First-principles data

Task: estimate the r²SCAN+rVV10 result for AuTlSb in Pna2_1, #33.
Answer: shear modulus 18.5 GPa, Young's modulus 50.4 GPa, Poisson ratio 0.36, density 11.1 g/cm³, hydrostatic bulk modulus 61.9 GPa and universal anisotropy index 0.48

Q: What does r²SCAN give for TcRu3 in P63/mmc?
A: The absorption of a small sphere in water (400 to 700 nm) is 5.1 μm²/μm³ and the absorption of a small sphere in water (700 to 1350 nm) is 3.2 μm²/μm³.

Task: estimate the r²SCAN result for Ga2Al2Sn in P4/mbm, #127.
Answer: mean Bader charge (Ga) -0.70 e, mean Bader charge (Al) 0.65 e and mean Bader charge (Sn) 0.09 e

Task: estimate the r²SCAN result for Gd-155 Moessbauer spectrometry of scheelite GdTaO4.
Answer: isomer shift against a source in SmPd3 (Gd) 0.56 mm/s, quadrupole coupling (Gd) -1.88 mm/s, field gradient Vzz (Gd) -4.28 ×10²¹ V/m² and field gradient's asymmetry (Gd) 0.00